Computed values

Formula & Symmetry & System & Functional & Remark & Result \\
\hline
hexagonal AlPdY & P-62m, hexagonal & - & DFT (r2SCAN) & - & total magnetic moment per atom 0.00 Bohr magnetons per atom \\
CuTh3PO5 & P3m1 & - & DFT (r2SCAN) & - & formation enthalpy -3.25 eV atom⁻¹ \\
Er$_{3}$Tl & Pm-3m, cubic & - & DFT (r2SCAN) & - & calculated density 10.73 g/cm³; energy above the lowest-energy combination of other phases 53 meV atom⁻¹; density of states at the Fermi energy 0.71 per eV per atom \\
BiCaCu & P6$_{3}$mc, hexagonal & - & DFT (PBE) & - & formation enthalpy -0.49 eV atom⁻¹ \\
CdBeSiO4 & I-4 & - & DFT (r2SCAN) & - & calculated density 4.49 g/cm³; energy above the lowest-energy combination of other phases 1 meV atom⁻¹; cohesive energy of the solid 5.53 eV atom⁻¹ \\
CdPSbSr$_{2}$ & Cmc2$_{1}$, orthorhombic & - & r2SCAN+rVV10 & - & mean atomic volume 30.0 A^3/atom \\
WO3 & Pm & - & r2SCAN+U, at 0 K, by one route & - & P$_{sp}$ 47.6 μC cm⁻² \\
INaO$_{3}$ & R3c, rhombohedral & - & DFT (r2SCAN) & - & total magnetic moment per atom 0.00 Bohr magnetons per atom \\
Ga$_{2}$Te$_{5}$Zn$_{2}$ & Imm2, orthorhombic & - & DFT (r2SCAN) & - & total magnetic moment per atom 0.00 Bohr magnetons per atom \\
Ca$_{2}$H$_{5}$Pd$_{2}$ & P4/mmm, tetragonal & - & r2SCAN+rVV10 & - & theoretical E$_{g}$ 0.00 eV \\
Ca2Cd2N & R-3m & - & DFT (r2SCAN) & - & mean atomic volume 22.7 A^3/atom \\
AuLaPbSr & F-43m, cubic & - & r2SCAN+rVV10 & - & calculated density 8.79 g/cm³; cohesive energy of the solid 4.03 eV atom⁻¹; density of states at the Fermi energy 0.068 per eV per atom \\
BaMo$_{2}$P$_{2}$ & I4/mmm, tetragonal & - & DFT (PBEsol) & - & calculated density 6.43 g/cm³; density of states at the Fermi energy 0.66 per eV per atom \\
AgAs$_{3}$Ba$_{3}$Li$_{2}$ & P-6m2, hexagonal & - & r2SCAN+rVV10 & - & total magnetic moment per atom 0.00 Bohr magnetons per atom \\
tsumoite (BiTe) & - & wavelength: 250, thickness: 10 & DFT (PBEsol) & only rough, in a semimetal & ratio of the second-largest to the largest principal plasma energy 1 \\
MoO$_{3}$ & P31c, trigonal & - & DFT (r2SCAN) & - & d$_{h}$ 31.2 pC/N; minimum principal strain per unit electric field along the polar axis -12.5 pC/N; largest shear component of the piezoelectric tensor d$_{ij}$ 73.0 pC/N; maximum thickness-shear electromechanical coupling coefficient k² 58.0 % \\
MgGeTeO6 & P312 & temperature: 300, carriers: electrons, doping: 19 & DFT (r2SCAN) & - & electron drift mobility along the second-best axis at room temperature from AMSET 135 cm²/(V s); polar optical phonon (POP) fraction of intrinsic electron scattering at room temperature 95 %; inverse electron lifetime due to polar phonons in the impurity-free crystal at room temperature 34.1 per ps; μ$_{n}$ from AMSET at room temperature and 10¹⁹ electrons/cm³ 87 cm²/(V s); electron conductivity σ$_{n}$ at room temperature (10¹⁹ electrons/cm³, AMSET) 139 S/cm; ZT at optimal n-type doping (T = 300 K, assumed κ$_{L}$) 0.09 \\
As$_{2}$KSnZn$_{4}$ & R-3m, rhombohedral & - & DFT (PBEsol) & - & electron-phonon resistivity at 300 K 42.0 μΩ·cm \\
Li2HPO4 & P21 & - & DFT (r2SCAN) & - & calculated density 2.18 g/cm³; energy above the lowest-energy combination of other phases 30 meV atom⁻¹; cohesive energy of the solid 4.77 eV atom⁻¹ \\
H$_{4}$MgTi & R-3m, rhombohedral & - & DFT (r2SCAN) & - & spin polarization P of the electric current (P < 0 for minority spin) 0.0 % \\
AgNO$_{2}$ & Imm2, orthorhombic & - & r2SCAN+rVV10 & - & theoretical lowest direct bandgap 1.78 eV \\
CdRbScSe$_{3}$ & Cmcm, orthorhombic & - & r2SCAN+rVV10 & - & calculated density 4.80 g/cm³; energy above the lowest-energy combination of other phases 40 meV atom⁻¹; cohesive energy of the solid 3.85 eV atom⁻¹ \\
Ba$_{2}$CNO$_{4}$Tc & Cm, monoclinic & - & r2SCAN+rVV10 & - & mean atomic volume 15.9 A^3/atom \\
AsK$_{2}$O$_{4}$Rb & I-42m, tetragonal & - & DFT (r2SCAN) & - & calculated density 3.27 g/cm³; energy above the lowest-energy combination of other phases 36 meV atom⁻¹; cohesive energy of the solid 3.92 eV atom⁻¹ \\
C$_{3}$Cr$_{2}$N$_{6}$ & R-3c, rhombohedral & - & PBEsol+U & without LO-TO splitting & highest optical phonon frequency at Γ 2164 cm-1 \\
Li$_{4}$P & R-3m, rhombohedral & - & DFT (r2SCAN) & - & calculated density 1.39 g/cm³; cohesive energy of the solid 2.43 eV atom⁻¹; density of states at the Fermi energy 0.227 per eV per atom \\
As$_{4}$CdSi$_{2}$Zn & I-4, tetragonal & - & hybrid DFT (HSE06) & - & theoretical lowest direct bandgap 1.67 eV; calculated density 4.86 g/cm³; energy above the lowest-energy combination of other phases 10 meV atom⁻¹ \\
Li2HF & R-3m & - & DFT (r2SCAN) & - & fraction of the positive contribution to thermal expansion canceled by modes with negative Grüneisen parameters at room temperature (r2SCAN) 0.0 %; Eα² at room temperature (Young's modulus E, mean linear CTE α from r2SCAN) 156.1 J/(m³ K²) \\
Ni3Pd3Si2P & P-62m & - & DFT (PBEsol) & - & electron-phonon resistivity at 300 K 11.8 μΩ·cm \\
PdAuBe & P4/mmm & - & DFT (r2SCAN) & - & calculated density 13.00 g/cm³; energy above the lowest-energy combination of other phases 49 meV atom⁻¹; cohesive energy of the solid 4.10 eV atom⁻¹; density of states at the Fermi energy 0.31 per eV per atom \\
PtSc6Cl10 & P-1 & gap: G0W0, wavelength: 589, thickness: 30 & r2SCAN+rVV10 with independent particles and G0W0's gap, at long wavelengths & - & n(0) (IPA) 2.60; static birefringence Δn (IPA) 0.131 \\
Ge2BiP3 & Pnma & temperature: 300, bands: hse06, carriers: holes, doping: 19 & r2SCAN's bands fitted to HSE06's (with spin-orbit coupling) & - & input bandgap (HSE06+SOC) 1.57 eV \\